compound, space group, case, method, remark, result
NiCuAl, I4mm, "(110) surface, 10.3 Å film", r2SCAN, doubtful: it includes the strain energy of another functional's geometry, surface energy 1.61 J/m^2
Cd1 O2 Zn1, R3m, "(11-20) facet, 5.0 Å thick layer", PET-OMat-S (machine-learned potential), -, surface energy 0.70 J/m^2
Ge5 Si1, I-4m2, "(100) facet, H-passivated thin film, t = 4.0 Å", HSE06@PBE, -, calculated band gap 2.73 eV
Hf2S (dihafnium sulfide), P6_3/mmc, "chlorine dopant on a sulfur site (ClS), substitution level 1/8", MACE-MPA-0 (machine-learned potential), -, substitution energy 1.27 eV